Computed values

- CsCl-type CoFe: rVV10 element-resolved orbital moment for the most magnetic element 0.060 μ_B
- FeNi2 (space group P-3m1): DFT-PBEsol element-resolved orbital moment for the most magnetic element 0.065 μ_B